[rev-vdW-DF2] reaction Ru(acac)3* → Ru(CH3C(O)CHC(CH2)O)(acac)2* + H* on Ru(10-15) precovered with 4.1 CH3 per nm², 1.69 nm² cell, acac: acetylacetonate: C-H distance in the transition state (breaking bond) = 1.46 Å, magnitude of the transition state's imaginary frequency (rigid slab) = 789 cm-1, net Bader charge on the adsorbate in the transition state = -1.54 e, zero-point correction to the forward barrier = -0.17 eV